* MoP [P-6m2], B trapped at a vacancy of P, B next to 6 Mo: RPBE on rescaled r2SCAN geometries (remark: not checked against measurements) interstitial B–vacancy binding energy without zero-point correction (positive = attractive) 4.10 eV, B–vacancy binding energy (relative to interstitial B, positive for attraction, with r2SCAN ZPE correction) 4.11 eV
* divanadium nitride (V₂N) [#162], one B atom captured by the V monovacancy, B next to 1 N: r2SCAN+rVV10 on rescaled r2SCAN geometries (remark: not checked against measurements; the lowest interstitial has a host atom off its site, which may take a high barrier to reach; in the undisturbed crystal it would dissolve less, bind to vacancies more strongly and perhaps move faster) interstitial B–vacancy binding energy without zero-point correction (positive = attractive) 0.34 eV, B–vacancy binding energy (relative to interstitial B, positive for attraction, with r2SCAN ZPE correction) 0.37 eV